DFT results

RuAu5 (space group C2/m)
functional: BLYP
remark: doubtful: it includes the strain energy of another functional's geometry
enthalpy of formation: 0.3 eV per atom

Al3Se3S (space group R-3m)
functional: r²SCAN
electronic DOS in a window of about ±0.4 eV centered on the Fermi energy: 0.251 states/eV per atom
polycrystalline shear modulus in the Voigt-Reuss-Hill approximation: 23.42 GPa
Hill-averaged Young's modulus: 63.55 GPa
C11: 108.4 GPa
C12: 55.29 GPa
C13: 52.99 GPa

Al3B2Sb5 (space group I-4m2), -3% biaxial strain in the (001) plane
functional: PET-MAD-S 1.6+D3(BJ) (machine-learned potential)
V/N: 23 A^3/atom

Sc4Au3Cu (space group P4/mmm)
functional: GGA-PBEsol
V/N: 18 A^3/atom

C6H5ClN2O2 (space group Pc), at 1.5 GPa
functional: revPBE0
calculated band-gap energy: 2.8 eV

Ni2MnSb (space group P4/mmm)
functional: PET-OMat-S (machine-learned potential)
energy relative to the ordered Fm-3m structure: 113.0 meV per atom

In3Ga4NAs6 (space group R3m)
functional: PET-OMat-S (machine-learned potential)
lowest zone-center optical phonon frequency (negative if imaginary): -30.46 cm-1

IrCo2 (space group P-3m1), +2.4% biaxial strain in the (0001) plane, other dimensions held
functional: r2SCAN+rVV10
calculated band-gap energy: 0.0 eV

Ta2Nb2MoP5 (space group P-6m2), P-6m2 order with 13% unlike pairs
functional: MS1
electronic DOS in a window of about ±0.4 eV centered on the Fermi energy: 0.287 states/eV per atom

Re3Pt12Cu (space group P4/mmm), +4.5% shear strain between [001] and [100]
functional: HSE
calculated band-gap energy: 0.0 eV

Sc2GeTe4 (space group C2/m)
functional: GGA-PBEsol
enthalpy of formation: -0.9 eV per atom

Rb2SiH6 (space group Fm-3m), -1% biaxial strain in the (111) plane
functional: r²SCAN
average electron effective mass: 0.45 m0

MgCd2SSe2 (space group Imm2)
functional: r²SCAN
enthalpy of formation: -1.0 eV per atom

SrCuO6I (space group P-31c), -3% biaxial strain in the (0001) plane, other dimensions held
functional: r²SCAN
nearest-neighbor distance averaged over all atoms: 1.940 Å
minimum distance from Sr to its nearest neighbors: 2.470 Å
distance from Sr to its farthest first-shell neighbor: 2.470 Å

Mo4Al3 (space group Fmmm)
functional: MACE-MPA-0 (machine-learned potential)
incompressibility: 210 GPa

TiSi3O8 (space group P2/m)
functional: GGA-PBEsol
calculated band-gap energy: 1.2 eV

NbSnPtTe6 (space group R3), +1% biaxial strain in the (0001) plane
functional: rVV10
remark: doubtful
electronic DOS in a window of about ±0.2 eV centered on the Fermi energy: 0.515 states/eV per atom

CsTlHg2Sb2 (space group P-3m1)
functional: GGA-PBEsol
C44: 12.07 GPa
Hill-averaged Poisson ratio: 0.306
v_L (polycrystal): 2.280 km s⁻¹
polycrystalline shear wave velocity: 1.205 km s⁻¹
θ_D from the mean sound velocity: 123.4 K

Ag2FeSnS4 (space group Fmm2), +2% biaxial strain in the (001) plane
functional: HSEsol
calculated band-gap energy: 1.3 eV

CoNiPd2 (space group P-6m2)
functional: SOGGA
electronic DOS in a window of about ±0.2 eV centered on the Fermi energy: 1.383 states/eV per atom
spin polarisation of the electronic states near the Fermi level: -77.35 %
maximum local spin moment: 1.928 Bohr magnetons

La2RhPt3Sn4 (space group P-4m2)
functional: HSE
electronic DOS in a window of about ±0.2 eV centered on the Fermi energy: 0.397 states/eV per atom

La4Au3Ga (space group Pmm2)
functional: r²SCAN
electronic DOS in a window of about ±0.2 eV centered on the Fermi energy: 0.864 states/eV per atom

In2SiO (space group I-42d)
functional: HSE
calculated band-gap energy: 0.0 eV

Na2TeF6 (space group P-31m), P-31m order with 33% unlike pairs
functional: HSE
median optical transition energy: 7.293 eV